Rb$_{2}$PuHCl$_{6}$ in P-1, triclinic by r2SCAN+rVV10 -> magnetic moment 0.50 Bohr magnetons per atom